DFT results

| Compound | Symmetry | Theory | Remark | Result | measured |
|---|---|---|---|---|---|
| La2CdO2Se2 | P42/nmc | PBE | - | calculated least direct gap 1.98 eV | band gap = 3.3 eV (tetragonal, approximate) |
| hexagonal TiNiGa | P-62m, #189 | r2SCAN | the magnetic order is undecided | largest atomic moment 0.25 μB; magnetisation 0.00 T; size of the spin polarisation at Fermi level 0.0 %; lead of parallel spins over the best other order -2 meV per magnetic atom | - |
| PbFeU6O16 | Immm | r2SCAN+U+rVV10 | - | volume 13.0 Å³/atom | - |
| Co3FeS4 | P-42m | r2SCAN | - | calculated band gap 0.00 eV | - |